DFT results

| Formula | Symmetry | Case | Theory | Remark | Result |
|---|---|---|---|---|---|
| single Pb atom on freestanding pristine monolayer TiS2 in the 1T phase | - | activated state for permeation through the membrane | r2SCAN+rVV10 | - | distance from the sheet's mid-plane 1.17 Å; Bader charge of Pb 0.75 e; Hirshfeld moment of Pb 0.02 μB; net spin moment 0 μB; shortest Pb-S distance 2.57 Å; shortest Pb-Ti distance 2.68 Å |
| H2S adsorbed on bare amorphous HfO2 | - | coverage 0.84 per nm², intact | r2SCAN+rVV10 | one small patch, and a learned potential made the glass; at best metastable, as a reacted form is lower in r2SCAN+rVV10 | deformation energy of the surface 0.29 eV; deformation energy of the adsorbate 0.06 eV; interaction energy of the deformed adsorbate and surface -1.47 eV; nonlocal dispersion term of the adsorption energy -0.20 eV; zero-point energy change on adsorption 0.08 eV; highest harmonic wavenumber of the adsorbate 2639 cm-1 |
| a-In-Sn-Zn-O (In:Sn:Zn = 3:1:2) containing an H_i defect | - | +1 charge, hydroxyl H on an O linked to Zn at 2.05 Å and In at 2.25, 2.27 Å, next O at 2.45 Å from H | DFT (r2SCAN) | a learned potential made the glass; this method's wavenumbers just missed their lab check | harmonic O-H stretch wavenumber 3718 cm-1; O-H bond length 0.968 Å; Bader charge of H 0.58 e |
| exchange reaction Al(CH3)2Cl(g) + AlH(CH3)2(g) → AlH(CH3)Cl(g) + Al(CH3)3(g) | - | - | PW6B95-D3(BJ)//ωB97X-D3(BJ) | not checked against measurements | reaction enthalpy at 298 K 4.7 kJ/mol |
| decomposition of adsorbed CH3CH2CH2CH2 to adsorbed CH3CH2CH2CH and adsorbed H on the silicon-terminated (10-11) face of hexagonal MoSi2 | - | - | optB88-vdW//rev-vdW-DF2 | the same calculation in rev-vdW-DF2 missed its lab check | activation barrier from the adsorbed reactant 0.86 eV |
| Si-Si bond-breaking attack of OH⁻(aq) on the Si(SiH3)3-SiH3 cluster model of silicon | - | 3 extra explicit H2O, [etchant] = 1 M, direct route, no adduct | PBE0-D3(BJ)/SMD//B3LYP-D4 | this method missed its lab check; the change with temperature is unreliable | log10 of the Eyring rate per bond in s⁻¹ (80 °C, 1 mol/L of etchant) 0.4 |
| first transition state in the aqueous cleavage of the Si-Si bond of Si(SiH3)2(OH)-SiH3 (a cluster model of silicon) by F⁻ | - | 2 further explicit waters, etchant at 1 mol/L, associative path; at this point: Si-F forms | ωB97M-V/SMD//B3LYP-D4 | - | Si-Si Wiberg bond order (bond to the leaving group) 0.93; intrinsic atomic orbital charge on the central Si 0.64 e; intrinsic atomic orbital charge on the leaving Si 0.34 e; Si-F Wiberg bond order (forming bond) 0.19 |
| ZnInGaO4 | R3m, rhombohedral | As dopant on a Zn site (As_Zn) | DFT (r2SCAN) | this charge state isn't settled | Bader charge of the As atom (defect charge +3) 2.81 e; Bader charge of the As atom (defect charge +1) 1.80 e |
| a 5-atom Bi cluster on monolayer h-BN | - | lowest form found, unreacted with the surface | DFT-PBEsol | the same calculation in r2SCAN+rVV10 missed its lab check | binding energy per atom against isolated adatoms (positive if bound) 2.23 eV; energy to detach one atom as an isolated adatom 1.63 eV; binding energy per atom against free atoms (positive if bound) 2.28 eV; energy to split into adsorbed clusters of 3 and 2 atoms 2.55 eV |
| gas-phase oxidative addition of SiH2Cl2 to PtCl2(CO)2 to form Pt(SiH2Cl)Cl3(CO)2 | - | - | transition-state theory with Eckart tunneling on CCSD(T)//ωB97X-D3(BJ) | the same calculation in ωB97M-V missed its lab check on rates; part of the path wasn't followed, so the barrier may be higher; may be far slower at low pressure; its basis overbinds saddles with such heavy atoms, so the barrier is probably too low | log10 of the rate constant in cm³ molecule⁻¹ s⁻¹ (100 °C, high-pressure limit) -42.1; log10 of the rate constant in cm³ molecule⁻¹ s⁻¹ (200 °C, high-pressure limit) -36.4; log10 of the rate constant in cm³ molecule⁻¹ s⁻¹ (300 °C, high-pressure limit) -32.6; log10 of the rate constant in cm³ molecule⁻¹ s⁻¹ (400 °C, high-pressure limit) -30.0 |
| Ti3AlC2 MAX phase | - | r2SCAN-relaxed structure | PBEsol + Boltzmann transport with a constant relaxation time | the same calculation in r2SCAN missed its lab check on Hall coefficients for a constant mean free path; so anisotropic that a polycrystal's value can lie far from the mean | ordinary weak-field Hall coefficient at 295 K (negative if electron-like) (field along a) 8.39 ×10⁻¹⁰ m³/C; ordinary weak-field Hall coefficient at 295 K (negative if electron-like) (field along c) 1.94 ×10⁻¹⁰ m³/C; ordinary weak-field Hall coefficient at 295 K (negative if electron-like) (averaged over directions) 6.24 ×10⁻¹⁰ m³/C |
| 3C-SiC | F-43m, cubic | interstitial Ru diffusion, path: the lowest for long-range travel, charge +2 | DFT-PBEsol | not checked against measurements | migration barrier 2.97 eV |
| the gas-phase ligand exchange AlH(CH3)2 + BCl3 → AlH(CH3)Cl + BCl2CH3 | - | - | ωB97M-V//ωB97X-D3(BJ) | - | Eckart tunneling factor at the highest transition state (100 °C) 1; Eckart tunneling factor at the highest transition state (200 °C) 1; Eckart tunneling factor at the highest transition state (300 °C) 1; Eckart tunneling factor at the highest transition state (400 °C) 1 |
| unsupported (101) slab of rutile SnO2 (space group P42/mnm) containing 5 cation layers | - | no adsorbates | r2SCAN+rVV10 | not checked against measurements; the k-mesh can miss a band edge | ionisation energy (mean of both faces) 7.53 eV; electron affinity (mean of both faces) 6.22 eV; theoretical band gap (counting any surface states) 1.3 eV |
| (111) face of Si with one Si–H bond per top-layer atom | - | ordered monolayer of the alkene C10H20 (Si-H* + R-CH=CH2 → Si-CH2CH2R*, R = octyl), molecular coverage 5.21 nm⁻², 2 per periodic cell | rev-vdW-DF2 | - | number of gauche bonds in the tails 0 per cell; mean number of bonds to the surface 1 per molecule; mean bond length from the molecule's C to the surface's Si 1.92 Å |
| O vacancy with 2 added H atoms near the amorphous HfO2/amorphous InGa3Zn2O8 interface | - | in the amorphous HfO2, 5.8 Å away from interface 1 | hybrid DFT (HSE06) | one site in one model; the passivant doesn't stay bonded at the defect | net spin moment (charge state +4) 0.00 μB |